DFT results

Al6P2As3Sb [P3m1], S substituting for As (site 3 of 3), 1 in 9 by hybrid DFT (HSE06) (remark: doubtful) -> calculated widest gap near the Fermi level 0.890 eV